Calculations on gaseous B(CF3)3 (name: tris(trifluoromethyl)borane) with ωB97M-V//ωB97X-D3(BJ) (remark: not checked against measurements; the ion is at best metastable) yield an adiabatic ionization potential with rearrangement of the cation of 10.24 eV. Calculations on the gas-phase dissociation GeMeCl2⁻ → GeMeCl⁻ + Cl with ωB97M-V//ωB97X-D3(BJ) (remark: not checked against measurements) yield an E_diss at 0 K of 4.52 eV. With PBEsol on HSE06 geometries, we obtain for interstitial Zr in Si (charge 0, spin 1, about C3v symmetry, nucleus: Si with 4 Si at 2.34 to 2.47 Å and 1 Zr at 2.78 Å, 2.78 Å from the atom with the most spin, mean of 3 alike) (remark: the ground state is unsure; not fully relaxed; the isotropic part lacks core polarization) an isotropic hyperfine interaction with the ²⁹Si nucleus of -1.99 MHz and an anisotropic ²⁹Si hyperfine constant b (A∥ = a + 2b) of -4.81 MHz. With harmonic transition-state theory on rev-vdW-DF2, we obtain for *CH3C(CH2)(CH3)N → *CH3C(CH2)CH3 + *N on t-WSi2(112) (tetragonal phase, Si-terminated) (remark: this method missed its lab check on barriers) a decadic logarithm of the forward rate coefficient in s⁻¹ at 200 °C of 7.0, a decadic logarithm of the forward rate coefficient in s⁻¹ at 300 °C of 8.3, a decadic logarithm of the forward rate coefficient in s⁻¹ at 400 °C of 9.1 and a log₁₀(k_−1/s⁻¹), reverse step, per site with θ = 1 for each reacting adsorbate, T = 300 °C of 8.4.